Computed values

Sn2MgI6 (space group C2/m, monoclinic) by LDA => hole effective mass (harmonic mean over directions) 1.085 mₑ